DFT results

We ran r2SCANh, of the electrons alone, at long wavelengths on Zn$_2$GeSiP$_4$ in I$\bar{4}$ and found that its birefringence δ is 0.021 and its real part of the refractive index is 3.058.
We ran DFT (r2SCAN) on InMg$_2$AgS$_4$ in Pmn2$_1$ (temperature: 300) and found that its c-axis lattice thermal conductivity at 300 K from the Boltzmann transport equation with r2SCAN is 2.44 W/m·K.
We ran DFT (r2SCAN) on LaZnPO in P4/nmm and found that its lattice thermal conductivity along the a axis at 300 K from the Boltzmann transport equation with r2SCAN is 10.06 W/m·K, its phonon thermal conductivity along b at 300 K from r²SCAN Boltzmann transport calculations is 10.06 W/m·K, its c-axis lattice thermal conductivity at 300 K from the Boltzmann transport equation with r2SCAN is 3.73 W/m·K, its Λ$_{50}$ at 300 K (phonon BTE, r2SCAN) is 30.5 nm, its Tr(κ$_L$)/3 of the isotopically pure material at 300 K (BTE, r2SCAN functional) is 8.06 W/m·K and its fractional four-phonon contribution to the inverse lifetime of heat-carrying phonons at 300 K from Boltzmann transport theory at the r2SCAN level is 6.8 %.
We ran DFT (r2SCAN) on Be$_2$Rh in Fddd and found that its calculated E$_g$ is 0.0 eV. In experiments on Be2Rh (phase not stated), the band gap is 0 eV (a metal, no gap).